hybrid DFT (HSE06) run on SnSb2Te4 (R-3m), Ga substituting for Sn, 1 in 4 (remark: doubtful: it includes the strain energy of another functional's geometry) finished: substitution energy = 0.34 eV
DFT-PBEsol run on NbVO5 (Pnma), Br substituting for O (site 3 of 4), 1 in 20 finished: substitution energy = 2.60 eV
DFT (LDA) run on AgAl5 (P-3m1), Pb substituting for Al (site 1 of 3), 1 in 20 finished: substitution energy = 1.44 eV
DFT-PBEsol run on B2 PdCu (Pm-3m), Be substituting for Cu, 1 in 16 finished: substitution energy = -1.20 eV
r2SCAN+rVV10 run on wurtzite ZnTe (P6_3mc), Fe_Zn, 1 in every 18 substituted (remark: doubtful: the run may have ended in a false, metastable or unconverged electronic or spin state) finished: substitution energy = 1.51 eV
DFT (r2SCAN) run on Al5Mo (P6_322), Na_Al (site 1 of 3), 1 in every 40 substituted finished: substitution energy = 2.21 eV
r2SCAN+rVV10 run on SnAg3 (Pm-3m), Li_Ag, 1 in every 24 substituted finished: substitution energy = -0.72 eV
DFT (r2SCAN) run on Hg4S2SeTe (Pmm2), As substituting for Se, 1 in 4 finished: substitution energy = 1.20 eV
r2SCAN+rVV10 run on Al4PAs3 (P-4m2), Be substituting for Al (next to 4 As), 1 in 16 (remark: doubtful: it includes the strain energy of another functional's geometry) finished: substitution energy = 1.54 eV
DFT-PBEsol run on gamma-MoC (P-6m2), Si substituting for C, 1 in 18 finished: substitution energy = 2.60 eV
r2SCAN+SOC run on Zn8S5Se3 (Pmm2), Li_Zn (site 4 of 5), 1 in every 16 substituted (remark: doubtful: it includes the strain energy of another functional's geometry) finished: substitution energy = 0.47 eV
hybrid DFT (HSE06) run on majindeite (Mo3Mg2O8), Ge_O (next to 2 Mg and 2 Mo), 1 in every 16 substituted (remark: doubtful: the cell's symmetry or starting geometry may have kept it from a lower structure) finished: substitution energy = 6.26 eV
hybrid DFT (HSE06) run on fluorite-type NiSi2, Mg_Si, 1 in every 32 substituted (remark: doubtful) finished: substitution energy = -0.56 eV
PET-OMat-S (machine-learned potential) run on Au6ZrMg (C2/m), Hf_Zr, 1 in every 4 substituted finished: substitution energy = 0.11 eV
hybrid DFT (HSE06) run on Zn4BeSe3Te2 (Imm2), Ga_Zn (site 2 of 4), 1 in every 12 substituted finished: substitution energy = 1.67 eV
OFR2 run on V5Ta5Ge6 (Amm2), Sn_Ge (site 2 of 4), 1 in every 12 substituted (remark: doubtful: it includes the strain energy of another functional's geometry) finished: substitution energy = 1.55 eV